DFT results

MgCdSn$_{2}$As$_{4}$ (space group #82), point defect $\mathrm{Co_{Sn}}$, 2d site at (0, 0.5, 0.75) by r2SCAN+rVV10 with HSE06 band edges → donor level (+/0) above E$_{v}$ 0.11 eV, donor ionization energy (+/0) 0.73 eV, acceptor ionization energy (0/-) 0.41 eV, acceptor level (0/-) below E$_{c}$ 0.43 eV, double acceptor level (-/2-) above E$_{v}$ 0.76 eV, double acceptor level (-/2-) below E$_{c}$ 0.08 eV
Cu2MgSiTeSe3 (space group Cm), Te vacancy by r2SCAN with HSE06 band edges (remark: further charges may be stable) → double donor level (2+/+) above E$_{v}$ 0.17 eV, double donor level (2+/+) below E$_{c}$ 1.61 eV, donor level (+/0) above E$_{v}$ 0.42 eV, donor ionization energy (+/0) 1.35 eV
CaAgP (space group #189), point defect $\mathrm{S_{P}}$, 2d position, fractional coordinates 1/3, 2/3, 0.5 by r2SCAN with HSE06 band edges → donor level (+/0) above E$_{v}$ 0.15 eV, donor ionization energy (+/0) 0.01 eV
Mg2HgCdS4 (space group I-42m), Li on Hg's site by DD-RSH-CAM → transition level (+/-) above E$_{v}$ 1.02 eV, transition level (+/-) below E$_{c}$ 2.25 eV
SrB$_{2}$S$_{4}$ (space group #14), point defect $\mathrm{S_{i}}$ by r2SCAN with HSE06 band edges (remark: further charges may be stable) → transition level (2+/0) above E$_{v}$ 0.06 eV, transition level (2+/0) below E$_{c}$ 3.77 eV, transition level (0/2-) above E$_{v}$ 2.99 eV, transition level (0/2-) below E$_{c}$ 0.84 eV
Na$_{3}$DyCl$_{6}$ (space group #14), point defect $\mathrm{Mg_{Dy}}$ by DD-RSH-CAM (remark: 4f levels left out) → transition level (+/-) above E$_{v}$ 2.37 eV, transition level (+/-) below E$_{c}$ 6.51 eV
lead zirconate titanate 50/50 (space group #160), point defect $\mathrm{V_{O}}$, at (0.17, 0.83, 0.29) on the 9b Wyckoff position by r2SCAN with HSE06 band edges (remark: further charges may be stable) → transition level (2+/0) above E$_{v}$ 2.82 eV, transition level (2+/0) below E$_{c}$ 1.06 eV
Cd$_{4}$SeS$_{3}$ (space group #31), point defect $\mathrm{S_{Cd}}$, 2a position with (x, y, z) = (0, 0.82, 0.48) by hybrid DFT (HSE06) → double acceptor level (-/2-) above E$_{v}$ 1.86 eV, double acceptor level (-/2-) below E$_{c}$ 0.18 eV
rutile magnesium difluoride, point defect $\mathrm{H_{i}}$ by r2SCAN with HSE06 band edges (remark: further charges may be stable) → transition level (+/-) above E$_{v}$ 6.67 eV, transition level (+/-) below E$_{c}$ 2.81 eV
monoclinic hafnium(IV) oxide, $\mathrm{Al_{Hf}}$–$\mathrm{F_{i}}$ by PBE0 (remark: Al_Hf–F_i(0) can rearrange into a lower defect; Al_Hf–F_i can rearrange into a lower defect) → transition level (0/2-) above E$_{v}$ 2.46 eV
GaAlN2 (space group P3m1), Cr on Ga's site by r2SCAN with HSE06 band edges → acceptor ionization energy (0/-) 3.73 eV, acceptor level (0/-) below E$_{c}$ 0.48 eV
BaHf$_{2}$O$_{5}$ (space group #12), point defect $\mathrm{K_{Ba}}$, 2a position with (x, y, z) = (0, 0, 0) by hybrid DFT (HSE06) (remark: further charges may be stable) → donor level (+/0) above E$_{v}$ 0.50 eV, donor ionization energy (+/0) 4.61 eV, acceptor ionization energy (0/-) 0.69 eV, acceptor level (0/-) below E$_{c}$ 4.42 eV